Calculated properties

DD-PBE0 on HSE06 geometries run on α-quartz GeO₂, fluorine on the oxygen site adjacent to silicon on the germanium site (F_O–Si_Ge), charge 0, spin 1/2, about C1 symmetry, nucleus: Si with 1 F at 1.60 Å and 3 O at 1.60 to 1.62 Å, part of the defect, 3.58 Å from the atom with the most spin (remark: this charge is never the stable one) finished: net spin within the atom's Voronoi cell = 0.001 electrons
PBEsol run on Mg,W-codoped polar orthorhombic HfO₂ (Pca2₁) with 3.12% Mg and 3.12% W on the cation sites, mechanically free, single Hf₃₀MgWO₆₄ SQS, monodomain, long axis as 1, polarization as 3, sign of P taken from the fluorite reference (remark: not checked against measurements) finished: stiffness coefficient C44 = 87 GPa, stiffness coefficient C55 = 87 GPa, stiffness coefficient C66 = 126 GPa
transition-state theory on RPBE//r2SCAN+rVV10 run on hydroxylated monoclinic ZrO2(-111), with 4.5 bridging OH per nm², reaction O-H* + AlMe2(OiPr) → O-AlMe(OiPr)* + CH4 (first ligand exchange), 1.33 nm² cell (remark: r2SCAN+rVV10 missed its lab check on barriers) finished: base-10 logarithm of the forward reaction rate constant (s⁻¹) from the adsorbed complex at 100 °C = 6.9, base-10 logarithm of the forward reaction rate constant (s⁻¹) from the adsorbed complex at 200 °C = 8.2, base-10 logarithm of the forward reaction rate constant (s⁻¹) from the adsorbed complex at 300 °C = 9.1, base-10 logarithm of the forward reaction rate constant (s⁻¹) from the adsorbed complex at 400 °C = 9.7
r2SCAN+rVV10 run on lone Au atom adsorbed on Mo(110) with both in-plane lattice constants expanded by 1.5% finished: shortest interatomic distance to Mo at the equilibrium adsorption site (lowest in energy) = 2.68 Å, adatom z coordinate at its ground-state site, with the clean surface's topmost atom at z = 0 = 2.06 Å, Bader charge in the ground-state adsorption site = -0.59 e, unsigned Hirshfeld spin moment of the adatom in its ground-state adsorption site = 0.00 μB
ωB97M-V/C-PCM//B3LYP-D4 with no outer waters run on ligand-exchange equilibrium [Ga(H₂O)₆]³⁺ + C₅H₁₀NO₂S⁻ ⇄ [Ga(C₅H₁₀NO₂S)(H₂O)₄]²⁺ + 2 H₂O in aqueous medium, ligand, in any protonation state: L-methioninate (remark: the same calculation in ωB97M-V/SMD missed its lab check) finished: base-10 logarithm of the binding constant K at 25 °C = 31.2
RPBE + transition-state theory with a kT/h prefactor run on O vacancy near the interface of HfO₂/SiO₂ on the (110) surface of Si, 0.4 Å into the amorphous SiO2 from interface 3, the second interface of SiO2 with HfO2, total charge 0, reaction: Si-Si + H2 → Si-H + H-Si (remark: one path at one site in one model; not checked against measurements) finished: base-10 logarithm of the reverse rate constant (s⁻¹) including zero-point energy at 125 °C = -14.3, base-10 logarithm of the reverse rate constant (s⁻¹) including zero-point energy at 400 °C = -2.9
r2SCAN with HSE06 band edges run on ceria (CeO₂), lithium on the cerium site (Li_Ce) finished: ZPL position for electron capture by a center of charge 0 = 2.09 eV, relaxation energy for electron capture in charge state 0 = 0.92 eV, average phonon energy ⟨ħω⟩ for electron trapping at a defect of charge 0 = 63 meV, Huang–Rhys factor S (lower bound, electron capture, q = 0) = 14.6, classical nonradiative multiphonon (NMP) barrier for electron capture in charge state 0 = 0.37 eV, free-to-bound emission linewidth at 300 K (electron capture in charge state 0) = 0.62 eV
r2SCAN+rVV10 run on clean (110)-oriented InSb surface, reaction Ga(C2H5)3(g) → Ga(C2H5)2* + C2H5* (dissociative adsorption; Ga(C2H5)2 goes to the Sb atom and C2H5 to the In atom) at two bonded surface atoms (bare In and bare Sb), 1.80 nm² supercell (remark: this method missed its lab check on barriers) finished: activation barrier from the adsorbed state = 0.26 eV, TS energy vs. separated reactants = -0.66 eV, reverse reaction barrier = 0.37 eV, max(E_j − E_i) over all states i and later states j of the reaction path = 0.26 eV
HSE06+D3(BJ)//r2SCAN+rVV10 run on Bi_6 cluster on the bare buckled-dimer Ge(100) surface in its p(2×2) cell, unreacted adsorbed state (remark: the same calculation in r2SCAN+rVV10 missed its lab check; may include a change of the surface itself) finished: ΔE(upright or heaped − flat-lying) = 0.38 eV
HSE06 (partly with r2SCAN force constants) + T-matrix run on ZnInGaO₄ (No. 160), selenium on the oxygen site (Se_O), neutral defect at the Ga1Zn3-coordinated O site, ordered configuration (remark: not checked against measurements; the real, disordered material conducts heat much less well) finished: lowest resonance frequency of phonon scattering from scattering phase shifts, sharp and broad resonances alike = 2.2 THz
TASK on r2SCAN geometries run on InAlP2 (P-4m2) with Sn on 6.25% of the Al sites (6.8×10²⁰ cm⁻³), ordered alloy, periodic array of neutral dopants, at the undoped r2SCAN lattice, no spin-orbit coupling (remark: not checked against measurements) finished: CB group velocity divided by that of the pristine host, corrected for supercell folding and taken at the level one electron per impurity atom would reach = 1.04, unfolded conduction band (CB) weight at the Fermi level for an electron density equal to the dopant density = 96 %, proportion of conduction-band wavefunction weight on Sn sites at E_F assuming one electron per dopant = 5.4 %, percentage contribution of the replaced atom to the undoped conduction band, at the level it would fill to if each dopant gave one electron = 1.0 %
LC-ωPBE-D3(BJ)/SMD//B3LYP-D4 run on the aqueous cleavage of the Ge-Se bond of GeH2(OH)-SeGeH3 (a cluster model of GeSe) by HCl, 3 further explicit waters, etchant at 1 mol/L, its parts already together, an alternative to the lowest path found, direct path with no adduct (remark: this method missed its lab check; the vibrations don't confirm a saddle) finished: overall free-energy barrier ΔG‡ (25 °C, largest climb from the reactants or any earlier minimum) = 57.6 kJ mol⁻¹
HSE06-D3(BJ)//r2SCAN+rVV10 run on alpha-Al₂O₃(11̄02) bearing 4.1 terminal OH/nm² and 4.1 bridging OH/nm², etch step *Al + *OH + HF(g) + HF(g) → *Al-F + HF(g) + H2O(g) (HF turning OH into H2O, with a second HF as the proton's relay), cell area 1.22 nm² finished: calculated pre-reaction bandgap of the thin slab with surface states = 6.15 eV, energy of the highest occupied state of the initial slab, referenced to vacuum = -7.38 eV, E_LUMO (slab, before reaction, vs. vacuum) = -1.23 eV, calculated electronic band gap of the thin slab model at the end of the step, including surface states, with any evolved gas removed = 6.17 eV, position of the slab's highest occupied electronic level after the step and loss of any gaseous product (vacuum level set to zero) = -7.64 eV, vacuum-aligned lowest unoccupied level of the product slab, free of gaseous products = -1.47 eV
rev-vdW-DF2//r2SCAN+rVV10 run on (100) surface of Si₀.₅Ge₀.₅, reconstructed p(2×2) with buckled dimers and initially bare, after adsorbing 0.8 O per square nanometre, reaction H2O(g) → O(surface) + H2(g), 1.23 nm² supercell (remark: r2SCAN+rVV10 missed its lab check on metals; a rebuilt layer, which a real surface needn't reach; one random arrangement of the alloy) finished: mean energy of reaction for building up this coverage from zero = -1.24 eV
r2SCAN on HSE06 geometries run on Si₂N₂O (No. 36), scandium on the silicon site (Sc_Si), charge 0, spin 1/2, about C1 symmetry, nucleus: O with 2 Si at 1.61 to 1.64 Å, 2.64 Å from the atom with the most spin finished: ¹⁷O quadrupole coupling constant = -4.87 MHz, net spin within the atom's Voronoi cell = 0.028 electrons
RPBE on rescaled rev-vdW-DF2 geometries run on Sn substituting for one Ti atom at a depth of 2.2 Å in Ti(0001) (remark: the same calculation in rev-vdW-DF2 missed its lab check on pure metals; magnetic, but relaxed without spin) finished: formation energy of substitutional Sn on the Ti site (relative to bulk solid α-Sn and Ti) = -0.56 eV
r2SCAN on HSE06 geometries run on HfSiO₄ (No. 141), fluorine on the oxygen site adjacent to yttrium on the hafnium site (F_O–Y_Hf), charge +1, spin 1/2, about Cs symmetry, nucleus: Y with 7 O at 2.16 to 2.45 Å and 1 F at 2.30 Å, part of the defect, 2.45 Å from the atom with the most spin (remark: the isotropic part lacks core polarization) finished: isotropic hyperfine constant a of yttrium-89 = 2.46 MHz, anisotropic ⁸⁹Y hyperfine parameter b (A∥ = a + 2b) = 0.12 MHz
detailed balance with unit sticking on optB88-vdW//rev-vdW-DF2 run on Al(C2H5)2(acac) adsorbed on Al-terminated NiAl(100), acac: acetylacetonate (remark: the same calculation in rev-vdW-DF2 missed its lab check on binding energies) finished: log10 of the desorption rate constant in s⁻¹ at 200 °C = -15.2, log10 of the desorption rate constant in s⁻¹ at 300 °C = -9.0, log10 of the desorption rate constant in s⁻¹ at 400 °C = -4.7
HSE06 on r2SCAN geometries run on non-crystalline In-Ga oxide of metal composition In:Ga = 1:2, In atom (neighbours O at 2.09, 2.15, 2.17, 2.18, 2.20 and 2.30 Å; nearest metal In at 3.04 Å; 4.76 Å from the defect) at an O vacancy (charge +1; the missing O was bonded to 3 Ga; nearest metals Ga at 1.6 Å, Ga at 1.8 Å, Ga at 2.1 Å, In at 3.1 Å and Ga at 3.6 Å) (remark: not checked against measurements; a learned potential made the glass; it may ionize in a larger cell; this method's Ga and In couplings were 30 to 70% too small in two measured radicals; the isotropic part lacks core polarization; this form is never the stable one in HSE06) finished: isotropic hyperfine parameter a for In-115 = 90.0 MHz, principal ¹¹⁵In hyperfine coupling constant of least magnitude = 88.0 MHz, ¹¹⁵In A-tensor principal value (middle by absolute value) = 89.0 MHz, largest-magnitude principal value of the ¹¹⁵In hyperfine tensor = 93.0 MHz
HSE06 run on substitutional hydrogen on an oxygen site, H_O, in amorphous indium tungsten zinc oxide (In:W:Zn = 3:1:2), averaged across sites, E_F at the CBM, relative to half the O₂ and half the H₂ energies (remark: a learned potential made the glass; not checked against measurements; single trapped electrons weren't searched, and may be lower in hybrids) finished: E_f (q = +1) = 3.37 eV
RPBE//r2SCAN+rVV10 run on (0001) surface of β-Si₃N₄ terminated by OH (6.0 nm⁻²) and NH (6.0 nm⁻²), etch step (*N)2(*NH)Si(OH) + HF(g) + NH3(g) → (*N)2SiF(OH)···*NH2 + NH3(g) (HF adding across the Si-N back bond (to *NH), with NH3 as the proton's relay), cell area 1.50 nm² (remark: not checked against measurements; the surface is metastable, as it has a lower form) finished: reaction energy from separated reactants to separated products = 0.93 eV, ΔE_rxn from isolated reactants to adsorbed products (before desorption) = 0.52 eV, E_des of the gaseous product = 0.40 eV
r2SCAN run on non-crystalline In-Zn oxide of metal composition In:Zn = 5:1, O atom (bonded to 4 In; 2.82 Å from the defect) at an O vacancy holding one H (charge -1; as H on metal; the missing O was bonded to 3 In; nearest metals In at 1.8 Å, In at 2.1 Å, In at 2.4 Å, In at 3.4 Å and In at 3.6 Å) (remark: such values missed their lab check; a learned potential made the glass; it may ionize in a larger cell; metals trap two of the electrons, and in HSE06 such forms are almost never as stable as charge +1) finished: ¹⁷O NMR quadrupolar coupling parameter C_Q = 2.11 MHz, quadrupolar asymmetry = 0.40
a mean-field microkinetic model on RPBE//rev-vdW-DF2 (worse than guessing on published processes) run on thermal ALD of MoSi2 on Si-terminated hexagonal MoSi2(10-11) from MoH2Cp2, then Si3H8, doses: 10 Pa for 2 s then 100 Pa for 10 s, with 5 s purges (remark: this model missed its lab check; growth from the precursor alone may be false; the model has no sink for the precursor's carbon, so any that stays limits growth; saturation is unsure, as dense layers rebuild the surface; no growth of MoSi2; that may be false, as this functional puts deposition too far uphill) finished: net number of Mo atoms deposited per unit area per cycle at 100 °C = 0.00 atoms/nm², net number of Si atoms deposited per unit area per cycle at 100 °C = 0.00 atoms/nm², net number of Mo atoms deposited per unit area per cycle at 200 °C = 0.00 atoms/nm², net number of Si atoms deposited per unit area per cycle at 200 °C = 0.00 atoms/nm², net number of Mo atoms deposited per unit area per cycle at 300 °C = 0.00 atoms/nm², net number of Si atoms deposited per unit area per cycle at 300 °C = 0.00 atoms/nm²
harmonic transition-state theory on optB88-vdW//rev-vdW-DF2 run on SiCl₄* → SiCl₃* + Cl* on Co/Si-terminated CoSi(100) with 1.9 Cp/nm² preadsorbed, supercell area of 1.56 nm² (remark: the same calculation in rev-vdW-DF2 missed its lab check on clean surfaces' barriers; any barrier to entering the layer is left out; DFT didn't follow the whole path; may be too fast, as any rise to the separated fragments isn't counted) finished: decadic logarithm of the reactive sticking coefficient at 300 °C in the absence of blocking by the layer = -0.2
LDA run on SrTiO₃ in the perovskite structure with 4 Nd and 4 Al substituting for Sr and Ti, respectively, per 8 f.u., single SQS, relaxed to zero stress (remark: not checked against measurements) finished: total energy relative to the perovskite end members (0.5 SrTiO₃ + 0.5 NdAlO₃) = 76.8 meV per formula unit
r2SCAN run on amorphous mixed oxide of indium, gallium and zinc in the atomic proportions 5:1:6, Zn atom (bonded to 4 O; 3.96 Å from the defect) at an O vacancy holding one H (charge +1; as H on metal; the missing O was bonded to 2 In and 2 Zn; nearest metals In at 1.8 Å, In at 2.1 Å, Zn at 2.4 Å, Zn at 2.7 Å and Zn at 2.9 Å) (remark: such values missed their lab check; a learned potential made the glass; includes a lasting rearrangement of the glass) finished: ⁶⁷Zn NQCC (C_Q) = -8.9 MHz, quadrupolar asymmetry = 0.28
RPBE run on diffusion of the pair of substitutional C and a vacancy on Si sites along the (011) twin boundary in MnP-type NiSi (remark: not checked against measurements) finished: activation energy for migration along [100] = 1.31 eV, activation energy for migration along [011̄] = 1.25 eV, migration barrier along the easiest direction, referenced to bulk = 0.50 eV, migration barrier in the easiest direction minus the bulk's, plus the segregation energy = -0.15 eV
RPBE//rev-vdW-DF2 run on the reaction Ni(EtCp)2(g) + Si2H6(g) → NiSi2(s) + 2 cyclo[C(CHCH3)CHCHCHCH](g) + 4 H2(g) (remark: this method missed its lab check, putting depositions too far uphill) finished: reaction energy from total electronic energies = -0.02 eV, Gibbs free energy of reaction at 200 °C and 1 bar partial pressure of each gas = -2.71 eV, Gibbs free energy of reaction at 300 °C and 1 bar partial pressure of each gas = -3.18 eV, Gibbs free energy of reaction at 400 °C and 1 bar partial pressure of each gas = -3.66 eV
r2SCAN on HSE06 geometries run on HfZrO₄ (No. 7), tantalum on the hafnium site adjacent to a vacant oxygen site (Ta_Hf–Vac_O), polar orthorhombic phase, Hf and Zr in alternate (001) planes, charge -2, spin 1/2, on the O site with 1 Hf and 2 Zr at a mean 2.11 Å, about C1 symmetry, nucleus: Ta with 5 O at 2.04 to 2.38 Å and 1 Zr at 2.83 Å, part of the defect and with the most spin finished: net spin within the atom's Voronoi cell = 0.590 electrons
r2SCAN + Landauer transport run on Ta at the Σ9 (111)/(-1-15)[1-10] asymmetric tilt grain boundary in fcc Cu, substituted for Cu, areal solute concentration 3.01 atoms/nm² (remark: this method missed its lab check on pure metals' clean boundaries; a lower structure may exist; the solute changed the boundary's structure; may not be converged) finished: increase in resistance-area product over the clean boundary = 0.3 fΩ m², resistance-area product = 0.443 fΩ m², R̄ (incident from (111) grain) = 32.8 %, R̄ (incident from (1̄1̄5) grain) = 33.7 %, Landauer conductance per unit cross-sectional area = 0.7500 ×10¹⁵ S/m²
r2SCAN+rVV10 run on a-Si:H with C_H = 10 at.% (simulation cell: H₁₂Si₁₀₈), reaction Si-Si + CH3OH → Si-OCH3 + H-Si of one molecule with one Si-Si bond, at one 2.29 Å bond picked as typical, with the attacked Si bonded to 2 H and 2 Si, and the leaving Si to 4 Si at angles of 101°, 103° and 132° to the bond, in the product (remark: a learned potential made the glass; other bonds change too; the attacked bond doesn't fully break) finished: Si(attacked)–Si(leaving) distance = 2.64 Å, separation between the Si under attack and the incoming molecule's O = 1.72 Å, interatomic distance between the reacting molecule's O and the migrating H = 2.26 Å, Si···H distance (leaving atom to transferred atom) = 1.55 Å
r2SCAN run on additional gallium atom in the amorphous Ru₅₀Zr₅₀ matrix, initial guess: largest voids, structure relaxed, mean across sites (remark: a learned potential made the glass) finished: net Bader charge on Ga in the relaxed resting position = -0.58 e, Ga Bader volume at the local minimum = 17.8 Å^3, μ(Ga) at the equilibrium site = 0 μB, separation of the gallium atom from its closest neighbor in the relaxed state = 2.54 Å